Computed values

SrAcFeO4 (I4mm), neutral Fe vacancy (VFe), 35-atom simulation cell
functional: DFT (PBEsol)
density of states within about 0.4 eV of the Fermi level: 0.311 states/eV per atom
spin polarisation near the Fermi level: -53.21 %
net spin moment of the cell: 11 μB
largest spin moment on one atom: 2.196 μB

KCuTe (P-6m2), (11-20) surface, 11.0 Å film
functional: DFT (PBEsol)
ionization potential: 3.92 eV

Nb3GeC (Cmcm)
functional: MS-B86bl
computed band gap: 0.00 eV

CaZn2Al2 (I4/mmm)
functional: HISS
density of states within about 0.2 eV of the Fermi level: 0.291 states/eV per atom

LaZn2GeN (Cmcm)
functional: optPBE-vdW
density of states within about 0.4 eV of the Fermi level: 0.182 states/eV per atom

Ni2TlSe2 (I4/mmm), neutral Se on the Tl site (SeTl), 25-atom simulation cell
functional: DFT (LDA)
density of states within about 0.4 eV of the Fermi level: 0.918 states/eV per atom

CoN2O2I (Pnma), neutral N vacancy (site 2 of 2), 48-atom cell
functional: r2SCAN+D3(BJ)
mean outward shift of the defect site's first shell of neighbours: -1.106 Å
largest shift of a host atom: 1.177 Å

PtNb2Se6 (C2/m), 2D slab, 1-layer slab
functional: HSE06+D3(BJ)
remark: doubtful
work function: 5.25 eV

AuTlSb (Pna21), Pb at the Tl position (PbTl) (site 2 of 2), 1 in every 8 substituted
functional: vdW-DF2
substitution energy: 0.32 eV

beta-BiF3(100) surface, 16.3 Å slab
functional: r2SCAN+D4
electron affinity: 2.69 eV

CsCaN3O6 (R3), K at the Cs position (KCs), 1 in every 4 substituted
functional: hybrid DFT (HSE06)
lattice constant a: 7.879 Å
lattice constant c: 9.644 Å
mean distance from the doped site to its 24 nearest neighbours: 3.590 Å
change in volume per atom: -1.656 %

L12-ordered CoPt3, Ni at the Pt position (NiPt), 1 in every 24 substituted
functional: DFT (PBEsol)
substitution energy: 0.03 eV

Pt2Cu (Cmcm), (001) surface, 3.9 Å film
functional: DFT (PBEsol)
surface energy: 2.24 J/m2

TaMnPt2(100) surface (I4/mmm), 3.9 Å slab
functional: hybrid DFT (HSE06)
spin polarisation near the Fermi level: 2.88 %
largest spin moment on one atom: 4.563 μB

Mn2Fe4Ga2C (P4/mmm)
functional: SevenNet-0 (machine-learned potential)
bulk modulus: 161 GPa

Ga6S6Te2Se (C2/m)
functional: r2SCAN+D3(BJ)
remark: doubtful: it includes the strain energy of another functional's geometry
energy of mixing from Ga2S2Te and Ga2S2Se in the R-3m structure: 12.31 meV/atom

Ti5Pd3 (P4/mmm), (110) surface, 6.1 Å film
functional: vdW-DF2
computed band gap: 0.00 eV

Ag8Al (I4/mmm)
functional: HISS
density of states within about 0.2 eV of the Fermi level: 0.223 states/eV per atom

NaSe2 (I-42d), Mg at the Na position (MgNa) (site 1 of 2), 1 in every 16 substituted
functional: DFT (r2SCAN)
remark: doubtful
substitution energy: 0.35 eV

BaRhAl6 (P4/mmm), Ga at the Al position (GaAl) (next to 5 Al), 1 in every 24 substituted
functional: hybrid DFT (HSE06)
density of states within about 0.4 eV of the Fermi level: 0.305 states/eV per atom

Sr2CrN3(001) surface (P-1), 18.1 Å slab
functional: r2SCAN+rVV10
surface energy: 1.12 J/m2

MgYPd2 (P4/mmm), (110) surface, 7.1 Å film
functional: DFT (PBEsol)
density of states within about 0.2 eV of the Fermi level: 0.532 states/eV per atom

LaCu2P2(100) surface (I4/mmm), 5.8 Å slab
functional: hybrid DFT (HSE06)
density of states within about 0.2 eV of the Fermi level: 0.395 states/eV per atom

Mo6AgSe8 (R-3)
functional: GFN1-xTB (tight binding)
density of states within about 0.4 eV of the Fermi level: 1.089 states/eV per atom

CaMnRhP2 (I-4m2), neutral O interstitial defect (O_i), 25-atom simulation cell
functional: DFT (r2SCAN)
largest shift of a host atom: 0.275 Å

Sr2RuCuO6 (I4/m), (100) surface, 5.2 Å film
functional: hybrid DFT (HSE06)
largest spin moment on one atom: 0.859 μB

CsAlH2 (Cmcm), (100) surface, 11.9 Å film
functional: DFT (r2SCAN)
ionization potential: 2.05 eV

La3FeGa3Ge2 (P31m), neutral Ga on the Ge site (GaGe), 27-atom cell, chemical potentials of the pure elements
functional: DFT (r2SCAN)
remark: doubtful: the cells may be in different spin or electronic states, so their differences needn't come from the stated change
formation energy: 0.56 eV

InGa7P6Sb2 (Pm), Te at the Sb position (TeSb) (next to 3 Ga and 1 In), 1 in every 4 substituted
functional: optPBE-vdW
remark: doubtful: it includes the strain energy of another functional's geometry
substitution energy: 0.20 eV

TaPdTe2 (P21/c)
functional: rVV10
density of states within about 0.4 eV of the Fermi level: 0.451 states/eV per atom
shear modulus (Hill average): 17.01 GPa
Young's modulus (Hill average): 45.09 GPa
Poisson's ratio (Hill average): 0.325

CuIn4AlSe8 (P-42m)
functional: AM05
computed widest gap near the Fermi level: 0.297 eV
computed gap between filled and empty levels: 0.297 eV

La2Pt3InGe4 (P-4m2), neutral La-on-Pt antisite (4-fold site), 30-atom cell, from the pure elements
functional: DFT (r2SCAN)
remark: doubtful: the cell, or its vacuum, may be too small for this result
formation energy: 2.25 eV